We ran r2SCAN+rVV10 on a surface O atom (bonded to 2 H and Al; donating 2 H bonds to O; level with the adsorbate-free surface's top heavy atom) beside reacted WF6 (turned into F6OW (with O from the slab, on Al)) on AlN(10-10) with one OH on each surface Al atom and one H on each surface N atom (coverage 1.08 per nm²) (remark: the surface is metastable, as it has a lower form; other products may be lower) and found that its shortest O–H bond is 0.99 Å, its largest bonded O–H distance is 1.03 Å, its d(O–Al) is 1.85 Å and its shortest H···acceptor distance for H-bonds donated to O is 1.49 Å.